Simulation summary

- Si3Ge3N8 [R3], neutral N vacancy (next to 3 Ge), 28-atom cell: DFT (PBEsol) net spin magnetisation per cell 0.927 μ_B, largest atomic spin magnetic moment 0.043 μ_B
- AgFeAs (001) surface [P4/nmm], 6.1 Å slab: DFT (PBE) (remark: doubtful) average nearest-neighbour interatomic distance 2.523 Å, separation of the film's two opposite outermost atomic planes 3.904 Å, minimum distance between any two atoms 2.403 Å
- ThPd2Si2 [I4/mmm]: PET-OMat-S (machine-learned potential) average volume per atom 17.9 Å³/atom
- AlCu [R-3m], (10-10) surface, 6.4 Å film: DFT (PBEsol) computed electronic band gap 0.00 eV; vs observed: bulk AlCu (body-centered orthorhombic): band gap = 0 eV (metallic, no gap)
- layered LiTiO2 [R-3m], Al substituting for Li, 1 in 7: PET-OMat-S (machine-learned potential) substitutional energy 0.90 eV
- Ta$_2$W$_3$Mo [Cmm2], bismuth incorporated on the tungsten sublattice (Bi$_{W}$) (next to 2 Ta and 6 W), Bi doping level: 16.7%: DFT (PBEsol) DOS within ~0.4 eV of E$_F$ 0.655 states/eV per atom
- Li$_3$Sb (lithium antimonide) [P6$_3$/mmc], (11-20) facet, 4.6 Å slab: DFT-LDA computed electronic band gap 0.84 eV; vs observed: Li3Sb (hexagonal, P63/mmc): band gap = 1.0 eV (n-type)
- Cu$_3$TaSeS$_3$ [R3m]: PET-OMat-S (machine-learned potential) average volume per atom 21.6 Å³/atom
- NbMoS$_4$ [P-6m2], neutral niobium antisite on the molybdenum site (Nb$_{Mo}$), 24-atom host supercell: DFT (PBE) (remark: doubtful) DOS within ~0.4 eV of E$_F$ 0.476 states/eV per atom
- FeCoPt$_6$Ni$_4$ [I4/mmm]: MACE-MPA-0 (machine-learned potential) Voigt–Reuss–Hill shear modulus 85.65 GPa, modulus of elasticity (Hill average) 226.7 GPa, frequency of the highest optical mode at Γ in the computed cell 231.1 cm^-1, mixing enthalpy with respect to P4/mmm CoPt$_3$Ni$_2$ and P4/mmm FePt$_3$Ni$_2$ -5.327 meV/atom, ν (Hill average) 0.323, polycrystalline longitudinal elastic wave velocity v$_l$ 4.600 km/s
- Mo$_2$STe$_3$ [P3m1], neutral sulfur monovacancy (V$_{S}$), 24-atom host supercell: DFT (PBE) (remark: doubtful) net spin magnetisation per cell 0.122 μ_B, largest atomic spin magnetic moment 0.040 μ_B
- β-silicon nitride (0001) surface, 5.8 Å slab: DFT-LDA ionisation energy 6.47 eV
- SnGeBi$_4$Se$_8$ [Cm], sheet, 1 monolayer: DFT-LDA computed electronic band gap 0.00 eV
- WMo$_2$ (001) surface [Fmmm], 6.7 Å slab: WC DOS within ~0.2 eV of E$_F$ 0.940 states/eV per atom
- MgCdZn$_3$S$_5$ [R3m]: PET-OMat-S (machine-learned potential) Voigt–Reuss–Hill shear modulus 25.64 GPa, modulus of elasticity (Hill average) 67.48 GPa, elastic stiffness coefficient c$_{11}$ 96.05 GPa, elastic stiffness coefficient c$_{12}$ 46.19 GPa, elastic stiffness coefficient c$_{13}$ 37.72 GPa, elastic stiffness coefficient c$_{33}$ 115.4 GPa
- Cu4Al3 [C2/m]: EAM (force field) (remark: without LO-TO splitting) maximum zone-center phonon frequency (no LO-TO splitting) 381 cm^-1
- LiF (lithium fluoride) [I4/mmm], mercury incorporated on the lithium sublattice (Hg$_{Li}$), doped at 1 in 16, biaxially strained by +0.5% in the (001) plane: DFT-LDA net spin magnetisation per cell 0.987 μ_B, largest atomic spin magnetic moment 0.421 μ_B
- FeCoP [Pnma]: DFT (PBEsol) (remark: doubtful: the average over energy may be far from the value at the Fermi level itself, and can even change the other way) DOS within ~0.4 eV of E$_F$ 0.646 states/eV per atom
- NbWTe4 [Cm], sheet, 1 layer: r2SCAN meta-GGA (remark: doubtful: it includes the strain energy of another functional's geometry) ΔE$_f$ -0.26 eV/atom
- Th$_3$B$_2$C$_3$ (110) surface [P2/m], 10.4 Å slab: DFT (PBEsol) work function Φ 2.73 eV
- Fe$_4$SbAs$_3$S$_4$ [P1]: DFT (PBEsol) (remark: doubtful) electron band mass 1.12 m₀
- 4H-NbSe2 [P-6m2]: MS2 (remark: doubtful: it includes the strain energy of another functional's geometry) ΔE$_f$ -0.89 eV/atom
- Y$_2$O$_3$ (yttrium oxide) [Pccn], (010) facet, 12.1 Å slab: PBE0@PBE computed electronic band gap 4.51 eV; vs observed: bulk Y2O3 (Ia-3): band gap = 5.6 eV (approximate value)
- SnGe$_3$ [P6$_3$mc]: DFT (PBE) a-axis lattice constant 4.230 Å, unit-cell parameter c 13.89 Å
- HfSSe [P3m1], sheet, 4-layer stack: MACE-MPA-0+D3(BJ) (machine-learned potential) cleavage energy 0.44 J m-2
- Pt$_2$GeSi [Pmn2$_1$], aluminum incorporated on the germanium sublattice (Al$_{Ge}$), 1-in-8 replacement: PET-OMAD-S (machine-learned potential) substitutional energy -1.02 eV
- WMo$_4$ (110) surface [I4/m], 4.9 Å slab: DFT-LDA average nearest-neighbour interatomic distance 2.535 Å, separation of the film's two opposite outermost atomic planes 3.537 Å, minimum distance between any two atoms 2.521 Å
- In$_2$CO (11-20) surface [P-6m2], 7.7 Å slab: DFT-LDA electron affinity χ 4.83 eV
- CaCdF$_4$ (101) surface [P4/mmm], 12.7 Å slab: DFT (PBE) ionisation energy 8.00 eV
- GeSe$_2$ (germanium diselenide) [P-3m1], neutral oxygen interstitial defect (O$_{i}$), supercell of 27 atoms, under selenium-rich conditions: r²SCAN+rVV10 (remark: doubtful: it includes the strain energy of another functional's geometry) energy of formation -0.86 eV
- Ba$_2$H$_3$NSe$_6$ [P-62m]: PET-MAD-S 1.6+D3(BJ) (machine-learned potential) average volume per atom 23.8 Å³/atom
- LaB$_6$ (lanthanum hexaboride) [Pm-3m], (111) facet, 7.2 Å slab: PW91 (remark: doubtful) DOS within ~0.2 eV of E$_F$ 0.105 states/eV per atom